{"formula": "activated complex in the gas-phase reaction between NH₃ and cyclic OSiH₂OSiH₂OSiH₂OSiH₂ yielding NH₂SiH₂OSiH₂OSiH₂OSiH₂OH", "case": "singlet path; second reactant: a molecular model of a siloxane ring of four Si; surface modeled: silica", "xc": "ωB97X-D3(BJ)", "r_Si–N (forming bond) [Å]": 1.86, "Mayer's bond order for the nascent silicon-nitrogen bond": 0.82}
{"formula": "gaseous Ir(allyl)2⁺", "case": "singlet, cation of: bis(allyl)iridium", "xc": "ωB97X-D3(BJ)", "zero-point energy [eV]": 3.904}
{"formula": "gaseous Zr(NEt2)⁻", "case": "triplet, anion of: (diethylamido)zirconium", "xc": "ωB97X-D3(BJ)", "zero-point energy [eV]": 3.738}
{"formula": "gas-phase DEA reaction CoF(NH₂) + e⁻ → Co(NH₂)⁻ + F", "xc": "ωB97M-V//ωB97X-D3(BJ)", "remark": "not checked against measurements", "thermochemical reaction threshold ΔE(0 K) [eV]": 4.47}
{"formula": "amorphous-phase In₂O₃", "case": "O atom (of those within 4 Å) whose 1s level changes most at an O vacancy holding one H (charge +1)", "xc": "LAK ΔSCF on r²SCAN geometries", "remark": "not checked against measurements; a learned potential made the glass; without the cell's charged background, about 0.2 eV higher per unit of positive charge; some sites include a lasting rearrangement of the glass", "O 1s XPS binding-energy shift from the element's mean in the defect-free film (12-site average) [eV]": 0.06, "ΔBE(O 1s) relative to the O mean in the defect-free film (min of 12 sites) [eV]": -0.40, "O 1s core-level binding energy shift relative to the O average in the defect-free film (maximum over 12 sites) [eV]": 0.58, "mean shift in O 1s core-electron binding energy (ΔCEBE) across the 7 sites whose first coordination shell is 3 In, measured from the O average in the defect-free film [eV]": -0.08, "mean shift in O 1s core-electron binding energy (ΔCEBE) across the 5 sites whose first coordination shell is 4 In, measured from the O average in the defect-free film [eV]": 0.26}
{"formula": "low-density a-InGaZnO₄ containing one V_O, ρ = 5.24 g cm⁻³", "case": "168-atom sample no. 8, Fermi level at the conduction band minimum, against ½O2", "xc": "DD-PBE0", "remark": "a learned potential made the glass; not checked against measurements", "formation energy E^f[X^q] of the lowest-energy site, q = +2 [eV]": 3.73}
{"formula": "Sn₂PdCa", "sg": "Cmcm, orthorhombic", "case": "r2SCAN structure, axes a < c < b", "xc": "HSE06 hybrid DFT", "⟨v_F⟩ [×10⁵ m/s]": 9.34}
{"formula": "SiO₂ on a Si(001) substrate", "case": "Si dangling bond (backed by three Si, a model of the Pb1 centre) near the interface, 0.6 Å into the Si from interface 2, total charge 0, reaction: Si-H + NH3 → Si-NH2 + H2", "xc": "HSE06 hybrid DFT", "remark": "one path at one site in one model; an end point may not be fully relaxed; the path dips below its start; not checked against measurements", "E_FS − E_IS [eV]": -0.73}
{"formula": "bare Ru(0001)", "case": "HfCl4 adsorbed on a full inhibitor layer of butylphosphonic acid (bound by BuPO3H2 → PC4H10O3* + ½ H2; 5.7 per nm²), less one molecule per cell,, 1.57 nm² cell, gas at 10 Pa", "xc": "transition-state theory on rev-vdW-DF2//r²SCAN+rVV10", "remark": "not checked against measurements; the reference layer relaxed to a lower form; with estimated vibrations", "log10 of the fractional coverage of physisorbed or chemisorbed intact molecules in equilibrium with the gas at 250 °C, not counting reactions": -10.4}
{"formula": "α-AlF3", "sg": "R-3c", "case": "interstitial Zn, in the growth that favours it most, with chemical potentials relative to the elements of 0 eV for Zn", "xc": "r²SCAN with HSE06 band edges", "remark": "a lower state may be missing; an unsure finite-size correction; not checked against measurements", "formation energy in the +2 charge state with the Fermi level at the valence band maximum [eV]": -8.68, "energy of defect formation with the Fermi level at the gap centre [eV]": 1.84}
{"formula": "diamond cubic Si", "case": "hydrogen at an interstitial site adjacent to oxygen at an interstitial site, charge 0, spin 1/2, about Cs symmetry, nucleus: Si with 1 O at 1.65 Å and 3 Si at 2.33 to 2.35 Å, 4.47 Å from the atom with the most spin", "xc": "DD-PBE0 on HSE06 geometries", "remark": "this charge is never the stable one; probably depends on the cell's size; the isotropic part lacks core polarization", "isotropic part of the ²⁹Si hyperfine tensor [MHz]": -18.8, "anisotropic ²⁹Si hyperfine constant b (A∥ = a + 2b) [MHz]": -0.71}
{"formula": "H:Si₀.₅Ge₀.₅(100)-2×1 with both atoms of every dimer singly H-terminated", "case": "band of the bend of SiH bonded to three Ge (2 modes per cell) at the reacting site before the step Si-H* + HfCl4 → Si-HfCl3* + HCl, 1.2 nm² cell", "xc": "r²SCAN+rVV10", "remark": "not checked against measurements; this method's intensities are noisy on Si and Ge, and weak ones by twofold or more; one random arrangement of the alloy", "I_IR per cell (E ⊥ surface) [km/mol]": 0.2}
{"formula": "isolated Cl adatom on the bare AlN(10-10) surface", "xc": "HSE06+D3(BJ)//r²SCAN+rVV10", "remark": "not checked against measurements", "adsorption energy relative to the free atom (negative = bound) [eV]": -3.181}
{"formula": "wurtzite AlN with Sc on 41.7% of the cation sites", "case": "stress-free, one quasi-random Al28Sc20N48 cell", "xc": "HSE06 hybrid DFT", "unit-cell edge length a [Å]": 3.308, "c [Å]": 4.982}
{"formula": "Zn-doped Ta(110) (one substitutional Zn in the topmost layer)", "xc": "rev-vdW-DF2", "remark": "this method missed its lab check on pure metals", "Zn_Ta defect formation energy with chemical potentials from solid Zn and solid Ta [eV]": -0.30, "seg. energy (ref. like site at depth 4.6 Å, negative favors this site) [eV]": -0.67}
{"formula": "wurtzite AlN with Be on 8.33% of the cation sites and Sn on 8.33% of the cation sites", "case": "stress-free, one quasi-random Al40Be4Sn4N48 cell", "xc": "DFT-LDA", "remark": "the same calculation in r2SCAN+rVV10 missed its lab check", "square of the thickness-mode electromechanical coupling factor k_t [%]": 8.5}